{"formula": "SiH2I2* on Si-terminated Mo5Si3(110)", "xc": "r²SCAN+rVV10//rev-vdW-DF2", "remark": "the same calculation in rev-vdW-DF2 missed its lab check on binding energies; some starts fell apart, so it may be short-lived", "G_ads (harmonic), 10 Pa, 200 °C [eV]": -0.74, "G_ads (harmonic), 10 Pa, 300 °C [eV]": -0.46, "G_ads (harmonic), 10 Pa, 400 °C [eV]": -0.19}
{"formula": "amorphous oxide with a metal composition of In:Ga:Zn = 1:4:1", "case": "O atom (bonded to 3 Ga at 1.81 to 2.04 Å), quenched, defect-free, sample ID 7", "xc": "LAK on r²SCAN geometries", "remark": "such values missed their lab check; a learned potential made the glass", "¹⁷O QCC (C_Q) [MHz]": -4.77}
{"formula": "orthorhombic PbZrO3", "sg": "Pbam, no. 55", "case": "Zr-site Ga (Ga(Zr)), using elemental reference phases for the atomic chemical potentials", "xc": "DFT-HSE06", "remark": "a hybrid suits this metal reservoir poorly; not checked against measurements", "formation energy with the Fermi level at midgap [eV]": 5.53, "preferred defect charge q with the electron chemical potential at mid-gap [e]": -1, "defect formation energy at the valence band maximum (q = -1) [eV]": 7.49}
{"formula": "short-circuited Mo(110)/Hf0.5Zr0.5O2(001)/Mo(110) capacitor with a polar Pca2_1 film", "case": "8 cation planes thick, ordered alloy, bcc Mo strained to fit the film, single domain, polarization counted from cubic fluorite, with Ge in place of all the outermost cations at its top interface, polarized away from the top interface", "xc": "RPBE on r²SCAN+rVV10 geometries", "remark": "not checked against measurements; an interface reacted; the film became distorted at an interface", "out-of-plane electric field Ez inside the film (negative if antiparallel to P) [MV/cm]": -6.5}